Simulation summary

According to DFT-r2SCAN, monoclinic In3GaAl2N6 (#6) (Pm chemical order, 50% hetero-pairs) has an average volume per atom of 13.0 Å³/atom.
According to DFT-HSE06, orthorhombic CsUAuTe3 (#63) ((010) in-plane biaxial strain of +2.4%) (remark: doubtful) has a calculated energy band gap of 1.18 eV.
According to DFT-r2SCAN, monoclinic Lu2W2C3 (#12) has an average volume per atom of 14.1 Å³/atom.
At the optB88-vdW level, triclinic Ir4Pt6Ni2CuAu3 (#1) shows a density of states within about 0.4 eV of the Fermi energy of 1.177 states/eV per atom.
At the r2SCAN+rVV10 level, Bi2Se3 (P31c) shows a calculated energy band gap of 0.94 eV. Experiment gives Bi2Se3 (tetradymite, R-3m) a band gap of 0.27 eV (298 K).
At the HSE06@PBE level, rock salt RbF (#225) (under uniaxial strain of +2% in the [001] direction, other dimensions fixed) shows a calculated Eg (direct) of 7.846 eV. In the lab, unstrained RbF (Fm-3m) shows a band gap of 10.4 eV.
At the DFT-r2SCAN level, monoclinic Sr6TeS4Se (#12) (at a pressure of 0.5 GPa) (remark: doubtful) shows a CBM effective mass of 0.41 m_0.
According to HSE06+BSE, trigonal RbAlSe2O8 (#164) (at a pressure of 8 GPa) has a ground-state direct-exciton binding energy of 1.482 eV and a n_BSE(589 nm) of 1.744.
At the MS2 level, rhombohedral Zr2AuAl3 (#166) shows a density of states within about 0.2 eV of the Fermi energy of 0.683 states/eV per atom.
According to EAM (force field), cubic NiMo (#221) (remark: doubtful: the cell is unstable against strain in DFT) has an isotropic aggregate VP of 5.645 km s⁻¹, a polycrystalline transverse sound velocity of 2.999 km s⁻¹ and a θD^el of 416.4 K.
According to DFT-PBEsol, CaSn2Se3 (P-3m1) has an average volume per atom of 26.4 Å³/atom.
At the DFT-r2SCAN level, tetragonal Mg2Au5P2 (#123) shows a crystallographic density Dx of 11.37 g/cc.
According to DFT-r2SCAN, tetragonal Ta6VRu (#139) has a unit cell dimension a of 4.548 angstrom, a length of lattice vector c of 13.03 angstrom, a crystallographic density Dx of 15.25 g/cc and a mean nearest-neighbour (NN) spacing of 2.767 angstrom.
According to DFT-PBEsol, HfTi3Si2Ge2 (Pm) (+1% uniaxial strain along [001]) has an average volume per atom of 15.7 Å³/atom.
At the TASK level, chalcopyrite CdSiP2 ((001) in-plane biaxial strain of -0.75%) shows a CBM effective mass of 0.34 m_0.
According to DFT-r2SCAN, Sc4Ir3 (R-3m) (-1% uniaxial strain along [11-20]) has a length of lattice vector c of 22.17 angstrom, a crystallographic density Dx of 9.682 g/cc, a mean nearest-neighbour (NN) spacing of 2.739 angstrom, a minimum first-shell distance around Ir of 2.724 angstrom, a longest Ir–X distance (X = first-shell neighbor) of 2.811 angstrom and a mean transverse strain ε_trans of 0.362 %.